Simulation summary

Q: What does LAK on r²SCAN geometries give for an H atom (neighbours Ga at 1.67 Å (which has 3 O), Ga at 1.90 Å (2 O); nearest O at 2.66 and 2.75 Å) at an O vacancy holding one H (charge 0; as H on metal; the missing O was bonded to 2 Ga and 1 Zn; nearest metals Ga at 2.1 Å, Ga at 2.5 Å, Zn at 2.7 Å, Ga at 3.4 Å and In at 3.4 Å) in low-density amorphous structure of InGaZnO4 at 5.24 grams per cubic centimetre (remark: not checked against measurements; a learned potential made the glass; this form is never the stable one in HSE06)?
A: The ¹H a_iso is 45.3 MHz, the smallest-magnitude principal value of the ¹H hyperfine tensor is 37.7 MHz, the principal ¹H hyperfine coupling constant of intermediate magnitude is 39.0 MHz and the ¹H hyperfine interaction along the principal axis of strongest coupling is 59.2 MHz.

Q: What does r²SCAN+rVV10 give for the P21/c monoclinic phase of HfO2 with La dopants on 9.38% of cation sites and V co-dopants on 9.38% (0 GPa, Hf26La3V3O64 quasirandom supercell, single configuration)?
A: The monoclinic β angle is 97.5 ° and the volume per cation site is 35.16 Å³.

Task: estimate the RPBE result for S_Si substitution at the coincidence-site-lattice interface between tetragonal MoSi2(110) and bcc Ta(110) (A = 1.06 nm² per solute, coincidence lattice of 3:7 surface meshes, azimuthal rotation 24.7°, Ta strained by 1.4% and -3.1%) (remark: not checked against measurements; an idealized interface, with no sites tried inside the Ta).
Answer: lowest segregation energy, referenced to a substitutional site in bulk MoSi2 (negative values favour segregation) -0.99 eV

Task: estimate the DFT (r2SCAN) result for a Ga atom (with a share of the trapped electrons; neighbours O at 1.87, 1.88 and 1.91 Å; nearest metal In at 2.58 Å; 2.49 Å from the defect) at interstitial H (charge -1; as a hydroxyl; nearest metals Zn at 2.4 Å, Ga at 2.5 Å, Ga at 2.5 Å, Ga at 2.6 Å and Zn at 3.3 Å) in amorphous In-Ga-Zn oxide (In:Ga:Zn = 2:1:3) (remark: such values missed their lab check; a learned potential made the glass; metals trap two of the electrons, and in HSE06 such forms are almost never as stable as charge +1; includes a lasting rearrangement of the glass; the sign means little, as η is near 1).
Answer: ⁷¹Ga quadrupole coupling constant (C_Q) -14.4 MHz and electric field gradient asymmetry parameter 0.97

Task: estimate the HISS result for a N atom occupying an O lattice site in bixbyite Sc2O3 (overall spin moment 0 μB when the defect charge is +1, 1 μB when it is 0).
Answer: mass-weighted structural difference ΔQ = (Σ m_i ΔR_i²)^½ between charge states +1 and 0 4.36 amu^½ Å and peak atomic displacement for the +1/0 charge-state pair 0.74 Å

Q: What does ωB97X-D3(BJ) give for gaseous Fe(C2Me2)(CO)4⁺ (doublet, cation of: (2-butyne)tetracarbonyliron)?
A: The zero point energy (ZPE) is 3.282 eV.

Task: estimate the DFT (PBEsol) result for the band of the N-H stretch of NH bonded to Mo and N (mixed with the symmetric N-H stretch of weakly hydrogen-bonded NH2 bonded to N; one mode per cell) at the reacting site after the step O-MoCl4* + N2H4 → O-MoCl3(NHNH2)* + HCl (earlier: MoCl5 binds at O-H and loses Cl as HCl) on α-cristobalite SiO2(101) surface with 4.9 single silanol groups per nm² (1.6 nm² per periodic cell) (remark: not checked against measurements; the product may have lower forms).
Answer: surface-normal component of the infrared intensity per cell 0.1 km/mol

Q: What does RPBE//rev-vdW-DF2 give for AlH(CH3)2* decomposition to Al(CH3)2* + H* over Al/Ni-terminated NiAl(110) with 22.4 atoms/nm² of predeposited nickel (slab cell with a surface area of 0.94 nm²) (remark: this method puts whole depositions too far uphill; the surface itself rearranges; the program warned about an electronic state; the layer rearranges into a higher form than its reference, and a lower one may exist; an adsorbed state may be short-lived; it may split as it lands)?
A: The ΔE_rxn (species adsorbed separately) is 0.44 eV.

Q: What does optB86b-vdW on r²SCAN geometries give for vacancy-assisted Zr migration in Ta2C in P-3m1 (at a Ta lattice site with a paired Ta vacancy, rich limits bounded by the pure elements or by spontaneously forming vacancies, no competing compounds included) (remark: the same calculation in r2SCAN missed its lab check; diffusion in real samples may be far faster)?
A: The activation energy of diffusion with equilibrium vacancies, Ta-rich is 8.61 eV and the activation energy of diffusion with equilibrium vacancies, C-rich is 7.61 eV.

Task: estimate the RPBE on rescaled r²SCAN geometries result for a suspended (111)-oriented film, 1.39 nm in thickness, of AlTi in P4/mmm (6-atomic-layer film at 300 K, current flow parallel to [1-10], indexed in the four-atom cell setting) (remark: not checked against measurements; a lower magnetic state may have been missed).
Answer: ballistic conductance per unit width G/W 8.66 G₀/nm, ballistic electrical conductance divided by cross-section area 0.479 ×10¹⁵ S/m², ratio of ballistic conductance per cross-sectional area to that of the bulk 0.568, conductivity normalised by its bulk value at the same constant τ 0.416 and relative contribution of the majority spin channel to the total ballistic conductance 46 %

Q: What does r²SCAN-D4/SMD//B3LYP-D4 give for the reaction of water with SiF3–CH2Si(OH)3 (model compound for SiC or SiCO) that cleaves the Si–C linkage in aqueous solution (model with 3 extra explicit waters, reacting associatively in pure water) (remark: this method missed its lab check)?
A: The Gibbs free energy of activation ΔG‡ at 25 °C for the greatest climb from the reactants or any previously reached minimum is 134.3 kJ/mol and the log10(k_Eyring/s⁻¹) per bond at 25 °C in pure water is -10.7.

Q: What does DFT (r2SCAN) give for Rh_i diffusion in NiSi in Pnma (b is the shortest and c the longest lattice vector)?
A: The q_Bader(Rh) at the transition state is -1.27 e, the magnetic moment of Rh at the transition state is 0 Bohr magnetons, the relaxation volume ΔV_rel at the transition state is 21.4 Å³, the nearest rhodium-silicon distance at the transition state is 2.16 Å and the nearest rhodium-nickel distance at the transition state is 2.56 Å.

Q: What does r²SCAN+rVV10 give for the reaction NH2* + HCOOH → O2CH* + NH3 (surface group's replacement) on GaN(10-10) surface with one NH2 bonded to each topmost Ga atom and one H to each topmost N atom (A_cell = 0.99 nm²) (remark: not checked against measurements; a barrierless path may exist; a higher saddle may lie on the way; the saddle covers only a later part of the step; the saddle covers only part of the step)?
A: The E_a,rev (from adsorbed products) is 0.61 eV.

Task: estimate the HSE06 on r²SCAN+rVV10 geometries result for an NbOI2-type monolayer of NbOI2 (at -1% biaxial strain, relaxed from a polar start) (remark: not checked against measurements).
Answer: 2D electric polarization in the plane of the sheet 53 pC/m and effective charge per metal atom averaged over the polar displacement 9.8 e

Task: estimate the RPBE//rev-vdW-DF2 result for the reaction ScCp2Cl* + SiH3* → ScCp2* + SiH3Cl* on Sc/Si-terminated ScSi(010) (axes c < a < b) (remark: this method puts whole depositions too far uphill).
Answer: ΔE_rxn (species adsorbed separately) 1.41 eV

Task: estimate the r²SCAN+rVV10 result for the reaction P-O + HBr → P-Br + H-O of one molecule with one P-O bond in phosphosilicate glass with one P to eight Si (modelled as Si32P4O74) (at one 1.58 Å bond picked for a low transition state and for a low product, with the attacked P bonded to 4 O, and the leaving O to 1 P and 1 Si at an angle of 143° to the bond, before the molecule comes) (remark: the glass is a bond-switching model).
Answer: attacked-P Bader charge 3.77 e and Bader effective charge of the departing O atom -1.61 e

Q: What does DD-r²SCAN + one-dimensional multiphonon theory with HSE06 coupling give for substitutional Pt in cubic diamond (C) (overall spin moment 3 μB when the defect charge is -1, 2 μB when it is -2) (remark: such values missed their lab check badly, and real capture can be far faster)?
A: The direct non-radiative multiphonon capture cross-section for electrons at 300 K, defect initially in charge state -1 is 7.9e-19 cm².

Q: What does hybrid DFT (HSE06) give for a P atom occupying a Si lattice site paired with F at an interstitial site in 4H-SiC (4H polytype, charge +1, spin 1/2, on the quasi-cubic site of Si, about C1 symmetry, nucleus: C with 4 Si at 1.87 to 1.89 Å, 2.68 Å from the atom with the most spin) (remark: this charge is never the stable one)?
A: The ¹³C hyperfine A-tensor eigenvalue closest to zero is 31.7 MHz, the ¹³C hyperfine principal value A_2 (intermediate in magnitude) is 31.9 MHz, the principal ¹³C hyperfine coupling constant of largest magnitude is 49.8 MHz and the core spin-polarisation contribution to the ¹³C Fermi contact term is -5.64 MHz.

Task: estimate the RPBE on r²SCAN geometries result for Ru_i diffusion in Ni3Si in Pm-3m (remark: not checked against measurements).
Answer: true interstitial energy above the ground-state configuration on a host lattice site 0.86 eV

Task: estimate the DFT (r2SCAN) result for H_i in a-In-Si-Zn-O (In:Si:Zn = 3:1:2) (mean over O sites whose first shell is 1 Si + 2 Zn) (remark: a learned potential made the glass; not checked against measurements).
Answer: energy relative to the mean O site, charge state +1 0.10 eV

Task: estimate the G0W0@ωB97X-D3(BJ)//ωB97X-D3(BJ) result for gaseous WF5(NEtMe) (name: (ethylmethylamido)pentafluorotungsten) (remark: not checked against measurements).
Answer: negative of the energy of occupied level 1 relative to vacuum, counted from the highest, degenerate levels grouped 10.4 eV, negative of the energy of occupied level 2 relative to vacuum, counted from the highest, degenerate levels grouped 12.8 eV, negative of the energy of occupied level 3 relative to vacuum, counted from the highest, degenerate levels grouped 13.6 eV, negative of the energy of occupied level 4 relative to vacuum, counted from the highest, degenerate levels grouped 14.1 eV, negative of the energy of occupied level 5 relative to vacuum, counted from the highest, degenerate levels grouped 14.1 eV and negative of the energy of occupied level 6 relative to vacuum, counted from the highest, degenerate levels grouped 14.4 eV

Task: estimate the r²SCAN with HSE06 band edges result for an Ir atom occupying an In lattice site in AlInP2 in P-4m2 (remark: spin-orbit coupling matters here, and is left out; less sure for a partly filled d or f shell; a charge may not be stable).
Answer: trap level E_t − E_v (1+/2+) 0.29 eV, trap depth E_c − E_t (1+/2+) 1.97 eV, trap level E_t − E_v (2-/1-) 2.00 eV and trap depth E_c − E_t (2-/1-) 0.27 eV

Q: What does DFT (r2SCAN) give for a free-standing 1.84 nm thick (001) film of PdSi in Pnma (24 atomic layers, both faces Si-terminated and cut 0.73 Å above the next Pd layer)?
A: The relaxed d_1,2 (top layer = 1) is 0.716 Å, the relaxed d_2,3 (top layer = 1) is 0.641 Å and the relaxed d_3,4 (top layer = 1) is 0.650 Å.

Q: What does DD-PBE0 on HSE06 geometries give for N on O's site next to Sc on Hf's site in HfO2 in Pca21 (charge +1, spin 1/2, on the O site with 3 Hf at a mean 2.10 Å, about C1 symmetry, nucleus: O with 3 Hf at 2.04 to 2.13 Å, 2.56 Å from the atom with the most spin) (remark: the electron may be partly the host's own)?
A: The isotropic hyperfine parameter a for ¹⁷O is -9.38 MHz, the ¹⁷O anisotropic hfi parameter (A∥ − a)/2 is -5.28 MHz, the oxygen-17 quadrupole coupling constant (QCC) is 1.78 MHz and the net unpaired spin inside the atomic Voronoi polyhedron is 0.031 electrons.